Within RPBE ΔSCF on r2SCAN+rVV10 geometries, a Cr atom (in C5CrO5; bonded to 5 C and O, and to 2 Al of the surface) of reacted Cr(CO)6 (split into C5CrO5 (on Al and Ru) and CO (on Al and Ru)) on clean RuAl(110) (adsorbed at an areal density of 1.00/nm²) (remark: not checked against measurements; other products may be lower; less sure for a transition metal in a compound) is found to have a Cr 2p3/2 binding energy shift relative to Cr bonded to 6 C in gas-phase Cr(CO)$_{6}$, with the work function of the adsorbate-free surface added of -3.12 eV.

Within HSE06 ΔSCF on r2SCAN+rVV10 geometries, a Cr atom (bonded to 6 C) of intact adsorbed Cr(CO)6 on p(2×2) asymmetric-dimer reconstruction of clean Si(100) (adsorbed at an areal density of 0.85/nm²) (remark: not checked against measurements; less sure, as electrons probably drifted into a level that the hole pulls down; less sure for a transition metal in a compound) is found to have a Cr 2p3/2 core-level shift with respect to Cr bound to 6 C atoms in gaseous Cr(CO)$_{6}$ of -1.42 eV.